Computed values

Crystal	Symmetry	Case	Theory	Result
NpNa5O6	C2/m	+2.25% equibiaxial strain in (100)	DFT (r2SCAN)	longest distance from O to its first shell of neighbours 2.050 Å; strain normal to the (100) plane -1.101 %
M'-LuTaO4	P2/c	+0.75% biaxial strain in the (010) plane	DFT (r2SCAN)	longest distance from O to its first shell of neighbours 1.983 Å; strain normal to the (010) plane -0.797 %
LaSc3O6	Imm2	-	DFT (r2SCAN)	longest distance from O to its first shell of neighbours 2.229 Å
Ca3Cu2O5	Immm	-	DFT (r2SCAN)	longest distance from O to its first shell of neighbours 1.942 Å
C24H12Cl4N4O2S8	P-1	-	r2SCAN+D3(BJ)	longest distance from O to its first shell of neighbours 1.254 Å
C4H10N12O8	C2/c	at p = 1.5 GPa	r2SCAN+D3(BJ)	longest distance from O to its first shell of neighbours 1.461 Å; change in volume -7.431 %
γ-selenious anhydride	Pmc21	-2% equibiaxial strain in (001)	r2SCAN+D3(BJ)	longest distance from O to its first shell of neighbours 1.803 Å; strain normal to the (001) plane 2.418 %
moganite (silicon(IV) oxide)	-	ε_[100] = -1.5%, uniaxial	DFT (r2SCAN)	longest distance from O to its first shell of neighbours 1.621 Å; mean transverse strain 0.169 %